Computed values

GGA-PBEsol run on Sn2BiTeSe3 in #5 finished: N(E) within ~0.4 eV of EF = 0.326 states/eV per atom
r²SCAN run on CaGaSn in #194, pressure: 2 GPa (remark: doubtful) finished: N(E) within ~0.4 eV of EF = 0.142 states/eV per atom
HSEsol run on ordered HfTaTe0.25Se0.75 in #107 finished: N(E) within ~0.4 eV of EF = 0.457 states/eV per atom
GGA-PBEsol run on CuMoO4-III in P-1 finished: N(E) within ~0.4 eV of EF = 0.332 states/eV per atom, maximum site-projected spin moment = 0.000 Bohr magnetons
SCAN run on Ca3W2N6 in #139, (001)-plane biaxial strain: +2% finished: N(E) within ~0.4 eV of EF = 0.079 states/eV per atom
TPSS run on ordered Nb0.5Ta0.5C in #156 finished: N(E) within ~0.4 eV of EF = 0.422 states/eV per atom
DFT-LDA run on Ba8Cu3Ag3Zn2 in P1 finished: N(E) within ~0.4 eV of EF = 0.685 states/eV per atom
HISS run on Sc4SbS2 in Cmcm, -1.5% biaxial strain in the (001) plane finished: N(E) within ~0.4 eV of EF = 0.372 states/eV per atom, strain energy per atom = 4.485 meV/atom, avg. in-plane stress (+ = tension) = -2.460 GPa